Simulation summary

NiHfBr<sub>6</sub> [P-31c, #163]; HSE06+D3; relative contribution of four-phonon processes to the scattering of heat-carrying modes at 300 K, from the Boltzmann transport equation with HSE06: 7.9 %; phonon mean free path at 50% cumulative lattice thermal conductivity at 300 K (BTE, HSE06): 22.0 nm
Sn5Te6 [C2/m], temperature: 300; HSE06; relative contribution of four-phonon processes to the scattering of heat-carrying modes at 300 K, from the Boltzmann transport equation with HSE06: 13.6 %; phonon mean free path at 50% cumulative lattice thermal conductivity at 300 K (BTE, HSE06): 8.6 nm; κ<sub>L</sub> enhancement of the isotopically pure crystal over natural abundance at 300 K in HSE06: 0.3 %
Ba<sub>3</sub>SnN [P2<sub>1</sub>/c, #14], temperature: 300; HSE06; relative contribution of four-phonon processes to the scattering of heat-carrying modes at 300 K, from the Boltzmann transport equation with HSE06: 7.9 %; phonon mean free path at 50% cumulative lattice thermal conductivity at 300 K (BTE, HSE06): 8.9 nm
Ca<sub>2</sub>Al<sub>4</sub>Si<sub>5</sub>O<sub>18</sub> [Cccm, #66], temperature: 300; HSE06; relative contribution of four-phonon processes to the scattering of heat-carrying modes at 300 K, from the Boltzmann transport equation with HSE06: 10.1 %; phonon mean free path at 50% cumulative lattice thermal conductivity at 300 K (BTE, HSE06): 81.5 nm